Computed values

Crystal; Symmetry; System; Functional; Remark; Result
CaAg2S2; I41/amd; -; HSE06; -; calculated direct band gap 2.808 eV
orthorhombic Ag2Au6CaSr3; F222; under 0.5 GPa; r²SCAN; -; density of electronic states g(E) within roughly 0.4 eV on either side of the Fermi level 0.336 states/eV per atom
rhombohedral MoNiCo2O6; R3; -; PBEsol; -; "D_calc 6.459 g/cm³; average nearest-neighbor distance 1.910 Å; a-axis lattice constant 4.848 Å; c-axis lattice parameter 13.96 Å; mean Co-site bond distance (CN = 6) 1.973 Å"
rhombohedral PtLa2Ba; R-3m; -; TM; -; "density of electronic states g(E) within roughly 0.2 eV on either side of the Fermi level 1.368 states/eV per atom; ⟨vF⟩ 2.132 10⁵ m/s"
hexagonal MoHgF6; P63/mmc; -; PBEsol; doubtful: it includes the strain energy of another functional's geometry; ΔE (vs. R-3 phase) 0.49 meV/atom
hexagonal Pt2Ge3; P63/mmc; -; PET-OMat-S (machine-learned potential); -; mean atomic volume 18.4 Å^3/atom
niobium gallium carbide MAX phase; P63/mmc; uniaxial strain ε = -1% along [0001]; PET-OMAD-S (machine-learned potential); -; mean atomic volume 14.1 Å^3/atom
tetragonal Mn2KS2; I4/mmm; -; PET-OMat-S (machine-learned potential); -; formation energy per atom -0.71 eV atom⁻¹
SrHgF4; Cmcm; -; r²SCAN; -; mean atomic volume 18.3 Å^3/atom
Zr4VGe3; I4/mcm; -; PET-OMat-S (machine-learned potential); -; mean atomic volume 18.4 Å^3/atom
triclinic C17H15PO4; P1; -; HSE06+D3(BJ); doubtful; electron band mass 3.01 m_e
Al4NPSb2; R3m; -; revTPSS; -; calculated Eg 0.00 eV